With AM05, we obtain for Sr3CaSe8 (P2) a formation enthalpy of -1.39 eV per atom.

Calculations on Sr₂OI₂ (Ibam) (+2% biaxial strain in the (100) plane) with r²SCAN (remark: without LO-TO splitting) yield a highest-frequency Γ mode without LO–TO splitting of 439 cm^-1.

With HSE, we obtain for ReW₂TaP₄ (C2) (remark: doubtful: it includes the strain energy of another functional's geometry) a formation enthalpy of -0.55 eV per atom.

Calculations on Ag₃CaSi₂ (Cmmm) (on the lattice of CaAg3Ga2) with GGA-PBEsol yield a DOS within ~0.2 eV of E_F of 0.333 states/eV per atom, an intraband plasma frequency ω_p (isotropic average) of 5.752 eV and a ρ × λ (directional average) of 13.36 10⁻¹⁶ Ω m².

Calculations on elpasolite AlLiK₂H₆ (at 1.5 GPa) with M06-2X yield a calculated minimum direct band gap of 6.670 eV.

Calculations on In2TaAsO8 (Cmmm) with r²SCAN yield a hole effective mass (harmonic mean over directions) of 1.913 m₀.

With r²SCAN, we obtain for Ga₂PSb (P3m1) (+1% uniaxial strain along [1-100], other dimensions held) a calculated bandgap of 0.00 eV.

Calculations on InCu₂BTeSe₃ (P1) with r²SCAN yield a hole effective mass (harmonic mean over directions) of 0.261 m₀, a highest zone-center phonon frequency of the computed cell of 522.7 cm^-1 and a ΔE_mix vs. I4̄ Cu₂InBSe₄ and I4̄ Cu₂InBTe₄ of 14.03 meV/atom.

With r2SCAN+D3(BJ), we obtain for Sn₂ReTiS₈ (C2/m) (on the lattice of ZrReSn2S8) a DOS within ~0.4 eV of E_F of 0.467 states/eV per atom.

With r2SCAN+D3(BJ), we obtain for Cd₂CaBa₇ (P1) a cell volume per atom of 49.9 Å³/atom.

With GGA-PBEsol, we obtain for Pd₂InAu (Pmm2) a formation enthalpy of -0.30 eV per atom.

Calculations on Al₄Te₂SeS (R3m) with N12 yield a hole effective mass (harmonic mean over directions) of 0.572 m₀.

With HSE, we obtain for Bi₂MgSrRb₂ (P4̄m2) (on the lattice of Cs2SrMgBi2) a calculated bandgap of 0.81 eV.

With PET-OMAD-S (machine-learned potential), we obtain for Mg₃Cd₂S₃Se₂ (Imm2) a bulk modulus B_0 of 53 GPa.

With r²SCAN, we obtain for AlB₄N₅ (I4̄m2) an electron effective mass of 0.49 m₀.

With MACE-MPA-0 (machine-learned potential), we obtain for AlGaPtRu (F4̄3m) a bulk modulus B_0 of 224 GPa.

Calculations on YInSe2 (R-3m) with SOGGA yield a bulk modulus B_0 of 43 GPa.

Calculations on ZnCo₄ (I4/m) (at 16 GPa) with r2SCAN+SOC yield a magnetic moment of 1.35 μB per atom.

With r²SCAN, we obtain for AlYH₆ (R3̄m) a DOS within ~0.2 eV of E_F of 0.024 states/eV per atom.

Calculations on BiLuSrBaO₆ (F4̄3m) with BLYP+D3 (remark: doubtful: the cell and its end members may not have kept one structure) yield a ΔE_mix vs. Fm3̄m Ba₂LuBiO₆ and Fm3̄m Sr₂LuBiO₆ of 4.468 meV/atom.

With GGA-PBEsol, we obtain for In3GaAs3Sb (Pm) a formation enthalpy of -0.15 eV per atom.

With rVV10, we obtain for BiF₃ (Cmcm) (remark: without LO-TO splitting) a highest-frequency Γ mode without LO–TO splitting of 410 cm^-1.

Calculations on graphite (C) (P6₃/mmc) (+2% uniaxial strain along [1-100]) with vdW-DF3-opt1 yield a lowest zone-centre optic mode frequency (negative when imaginary) of 47.57 cm^-1.

Calculations on B₃As₂Sb (Imm2) (+3% uniaxial strain along [010]) with GGA-PBEsol yield a first-shell B bond distance (max.) of 2.290 Å and an average Poisson strain of -0.454 %.